First-principles data

compound  space group  case  method  result
WSTe  -  two-dimensional (2D) nanosheet, biaxial strain ε∥ = +1%  Stillinger-Weber (force field)  lowest optical phonon at the zone centre (negative if imaginary) 140.3 cm⁻¹
GaBAs2  R3m  -  LDA  calculated band gap 0.49 eV